First-principles data

GGA-PBE predicts that CaRhAlSi2 in P4/nmm has a formation enthalpy of -0.62 eV atom⁻¹.

r²SCAN gives CsK2CuSi4 in Ama2 a formation enthalpy of -0.11 eV atom⁻¹.

r²SCAN+rVV10 predicts that F1 O4 S1 Tl3 in P$\bar{4}$3m has a formation enthalpy of -1.47 eV atom⁻¹.

r²SCAN+rVV10 gives Bi1 Hg1 in P4/mmm (non-spin-polarized) a formation enthalpy of 0.16 eV atom⁻¹.

GGA-PBE gives Cr1 Fe2 Si1 in Fm$\bar{3}$m a formation enthalpy of -0.26 eV atom⁻¹.

r²SCAN gives rock-salt zirconium monophosphide a formation enthalpy of -1.52 eV atom⁻¹.

r²SCAN+D4 predicts that SbOF (antimony(III) oxide fluoride) in Aem2 has a formation enthalpy of -1.89 eV atom⁻¹.

rev-vdW-DF2 gives Ga2 Mg2 S1 Se4 in P$\bar{3}$m1 a formation enthalpy of -0.93 eV atom⁻¹.

r²SCAN+rVV10 gives GaAlBiSb in R3m a formation enthalpy of -0.08 eV atom⁻¹.

HSE predicts that Li$_{2}$O (lithia) in Fm$\bar{3}$m has a formation enthalpy of -1.89 eV atom⁻¹. Experiment gives Li2O (Fm-3m) a formation enthalpy of -596.9 kJ/mol (298 K).

r²SCAN gives Mg1 Sn1 Th1 in I4/mmm a formation enthalpy of -0.53 eV atom⁻¹.

r²SCAN+rVV10 gives La3AsBr3 in Pm-3m a formation enthalpy of -1.86 eV atom⁻¹.

r²SCAN+rVV10 gives Li5Zn4Si4 in R3m a formation enthalpy of -0.21 eV atom⁻¹.

optB86b-vdW predicts that I1 Nb1 Se1 in F$\bar{4}$3m has a formation enthalpy of -0.77 eV atom⁻¹.

r²SCAN predicts that B2 N1 Ni2 Sr1 in I4/mmm has a formation enthalpy of -0.62 eV atom⁻¹.

r²SCAN gives NbW in Cmmm a formation enthalpy of -0.05 eV atom⁻¹.